DFT results

Calculations on Zr2Co2NiIr (space group C2/m) with r2SCAN meta-GGA yield a lowest zone-center optical phonon frequency (negative if imaginary) of 54.03 cm-1.
Calculations on In3Ga2P4Sb (space group Cm) ([100]–[010] shear strain: +1.5%) with r2SCAN meta-GGA (remark: without LO-TO splitting) yield an ω_max(Γ) of 356 cm-1.
With HSE06 hybrid DFT, we obtain for ZrSi2C3 (space group Imm2) (uniaxially strained by +3% along [010], zero transverse strain) an avg. NN distance r_NN of 1.950 angstrom, a minimum first-shell distance around C of 1.897 angstrom and a maximum first-shell C–neighbour separation r_max of 2.155 angstrom.
Calculations on TaMoSi2As2 (space group P4mm) with MS-PBEl yield an average volume per atom of 15.6 A^3/atom.